{"formula": "LaBiO3", "sg": "R-3", "case": "holes", "xc": "HSE06 + spin-orbit coupling", "max. power factor/τ (T = 300 K) [×10¹⁰ W/(m K² s)]": 9.7, "max. power factor/τ (T = 600 K) [×10¹⁰ W/(m K² s)]": 15, "max. power factor/τ (T = 900 K) [×10¹⁰ W/(m K² s)]": 17}
{"formula": "elpasolite Rb2KBiF6", "case": "conduction-band electrons", "xc": "r²SCAN + spin-orbit coupling", "remark": "The electrons are so heavy that they may hop rather than move in bands, which the calculation assumes", "max. power factor/τ (T = 300 K) [×10¹⁰ W/(m K² s)]": 14, "max. power factor/τ (T = 600 K) [×10¹⁰ W/(m K² s)]": 12, "max. power factor/τ (T = 900 K) [×10¹⁰ W/(m K² s)]": 9.1}
{"formula": "magnesium indium aluminum sulfide MgInAlS4", "sg": "I-4", "case": "conduction-band electrons", "xc": "r²SCAN + spin-orbit coupling", "max. power factor/τ (T = 300 K) [×10¹⁰ W/(m K² s)]": 2.3, "max. power factor/τ (T = 600 K) [×10¹⁰ W/(m K² s)]": 6.1, "max. power factor/τ (T = 900 K) [×10¹⁰ W/(m K² s)]": 11}
{"formula": "InAlAs2", "sg": "R3m", "case": "electrons", "xc": "HSE06 + spin-orbit coupling", "max. power factor/τ (T = 300 K) [×10¹⁰ W/(m K² s)]": 5.7, "max. power factor/τ (T = 600 K) [×10¹⁰ W/(m K² s)]": 21, "max. power factor/τ (T = 900 K) [×10¹⁰ W/(m K² s)]": 45}
{"formula": "Sr6SnO8", "sg": "Fm-3m", "case": "electrons", "xc": "r²SCAN + spin-orbit coupling", "max. power factor/τ (T = 300 K) [×10¹⁰ W/(m K² s)]": 2.6, "max. power factor/τ (T = 600 K) [×10¹⁰ W/(m K² s)]": 7.3, "max. power factor/τ (T = 900 K) [×10¹⁰ W/(m K² s)]": 13}
{"formula": "barium phosphide BaP3", "sg": "P2_1/c", "case": "holes", "xc": "HSE06 + spin-orbit coupling", "max. power factor/τ (T = 300 K) [×10¹⁰ W/(m K² s)]": 21, "max. power factor/τ (T = 600 K) [×10¹⁰ W/(m K² s)]": 36, "max. power factor/τ (T = 900 K) [×10¹⁰ W/(m K² s)]": 40}
{"formula": "magnesium thioaluminate", "sg": "R-3m", "case": "conduction-band electrons", "xc": "r²SCAN + spin-orbit coupling", "maximum power factor divided by relaxation time at room temperature with a Seebeck coefficient magnitude of at least 100 μV/K [×10¹⁰ W/(m K² s)]": 26}
{"formula": "Bi2GeO5", "sg": "Cmc21", "case": "holes", "xc": "HSE06 + spin-orbit coupling", "max. power factor/τ (T = 300 K) [×10¹⁰ W/(m K² s)]": 9.4, "max. power factor/τ (T = 600 K) [×10¹⁰ W/(m K² s)]": 22, "max. power factor/τ (T = 900 K) [×10¹⁰ W/(m K² s)]": 27}
{"formula": "cadmium sulfide", "sg": "P6_3mc", "case": "conduction-band electrons", "xc": "r²SCAN + spin-orbit coupling", "max. power factor/τ (T = 300 K) [×10¹⁰ W/(m K² s)]": 1.6, "max. power factor/τ (T = 600 K) [×10¹⁰ W/(m K² s)]": 4.3, "max. power factor/τ (T = 900 K) [×10¹⁰ W/(m K² s)]": 8.0}
{"formula": "K2NiF4-type Ba2ZrO4", "case": "holes", "xc": "r²SCAN + spin-orbit coupling", "max. power factor/τ (T = 300 K) [×10¹⁰ W/(m K² s)]": 24, "max. power factor/τ (T = 600 K) [×10¹⁰ W/(m K² s)]": 40, "max. power factor/τ (T = 900 K) [×10¹⁰ W/(m K² s)]": 44}
{"formula": "yttrium bismuth tin oxide YBiSn2O7", "sg": "Imma", "case": "conduction-band electrons", "xc": "r²SCAN + spin-orbit coupling", "max. power factor/τ (T = 300 K) [×10¹⁰ W/(m K² s)]": 4.2, "max. power factor/τ (T = 600 K) [×10¹⁰ W/(m K² s)]": 11, "max. power factor/τ (T = 900 K) [×10¹⁰ W/(m K² s)]": 16}
{"formula": "Cu2CdSiTeS3", "sg": "Cm", "case": "conduction-band electrons", "xc": "HSE06 + spin-orbit coupling", "max. power factor/τ (T = 300 K) [×10¹⁰ W/(m K² s)]": 2.7, "max. power factor/τ (T = 600 K) [×10¹⁰ W/(m K² s)]": 10, "max. power factor/τ (T = 900 K) [×10¹⁰ W/(m K² s)]": 21}